1. MgCd4ZnO6 (space group Pm): DFT (PBEsol) bulk modulus 89 GPa